Simulation summary

When the oxygen interstitial next to a vacancy on the lutetium sublattice in cubic LuAl2 in Fd-3m, no. 227 is calculated with RPBE (remark: not checked against measurements), the formation energy relative to the most stable O site in the extreme Al-rich limit, where a native defect has zero formation energy is 0.39 eV, the formation energy relative to the most stable O site in the extreme Lu-rich limit, where a native defect has zero formation energy is 2.37 eV and the formation energy relative to the most stable O site, at the midpoint of the chemical potential range is 1.38 eV.
We ran RPBE on the oxygen interstitial in orthorhombic NiSi in Pnma, no. 62 (having pushed one Ni off its site) (remark: not checked against measurements) and found that its formation energy relative to the most stable O site in the extreme Ni-rich limit, where a native defect has zero formation energy is 0.39 eV, its formation energy relative to the most stable O site in the extreme Si-rich limit, where a native defect has zero formation energy is 1.83 eV and its formation energy relative to the most stable O site, at the midpoint of the chemical potential range is 0.90 eV.
We ran DFT-PBEsol on the oxygen interstitial next to a vacancy on the titanium sublattice in hexagonal Ti5Si3 in P63/mcm, no. 193 (vacancy on the 4d Ti site) (remark: not checked against measurements; a lower pair with a displaced host atom isn't counted; only metastable, as the same atoms are lower as a pair) and found that its formation energy relative to the most stable O site in the extreme Ti-rich limit, where a native defect has zero formation energy is 6.52 eV, its formation energy relative to the most stable O site in the extreme Si-rich limit, where a native defect has zero formation energy is 5.10 eV and its formation energy relative to the most stable O site, at the midpoint of the chemical potential range is 5.81 eV.
When the oxygen interstitial in orthorhombic Ni2Si in Pnma, no. 62 is calculated with RPBE (remark: not checked against measurements), the formation energy relative to the most stable O site in the extreme Ni-rich limit, where a native defect has zero formation energy is 0.31 eV.
When off-center O on the Pt site in trigonal Al3Pt2 in P-3m1, no. 164 is calculated with RPBE (remark: not checked against measurements; a lower pair with a displaced host atom isn't counted), the formation energy relative to the most stable O site in the extreme Pt-rich limit, where a native defect has zero formation energy is 0.54 eV.
We ran DFT-r2SCAN on interstitial O in Ni2Al3 in P-3m1 (having pushed one Ni off its site) (remark: not checked against measurements; a lower pair with a displaced host atom isn't counted) and found that its formation energy relative to the most stable O site in the extreme Ni-rich limit, where a native defect has zero formation energy is 0.00 eV, its formation energy relative to the most stable O site in the extreme Al-rich limit, where a native defect has zero formation energy is 0.74 eV and its formation energy relative to the most stable O site, at the midpoint of the chemical potential range is 0.25 eV.
When the oxygen interstitial next to a vacancy on the silicon sublattice in tetragonal Pt2Si in I4/mmm, no. 139 (in a hole beside the vacant site) is calculated with DFT-PBEsol (remark: not checked against measurements), the formation energy relative to the most stable O site in the extreme Pt-rich limit, where a native defect has zero formation energy is 0.00 eV, the formation energy relative to the most stable O site in the extreme Si-rich limit, where a native defect has zero formation energy is 4.55 eV and the formation energy relative to the most stable O site, at the midpoint of the chemical potential range is 2.24 eV.
When the oxygen interstitial next to a monovacancy in cubic Ta in Im-3m, no. 229 is calculated with DFT-r2SCAN (remark: not checked against measurements), the formation energy relative to the most stable O site is 2.21 eV.